Calculated properties

Q: What does r2SCAN+rVV10 give for the reaction O-SiHMe2* + H2O → O-SiMe2(OH)* + H2 (co-reactant's ligand exchange; following O-H* + SiH2Me2 → O-SiHMe2* + H2; the grafted Si is bonded to one O of the surface) on amorphous SiO2 with 4.1 OH per nm² (1.45 nm² cell) (remark: one patch of a glass that a learned potential made)?
A: The lower bound on the TS imaginary frequency is 785 cm-1.

Task: estimate the r2SCAN+rVV10 result for the etch step (*O)(*Si)(*SiH)SiF + HF(g) + H2O(g) → (*O)(*Si)SiF2 + *SiH2 + H2O(g) (HF breaking the Si-Si dimer bond, with H2O as the proton's relay; O inserted in one of its back bonds) on Si(100)-(2×1), with one H on each dimer atom (1.18 nm² cell).
Answer: lower bound on the magnitude of the transition-state imaginary frequency 52 cm-1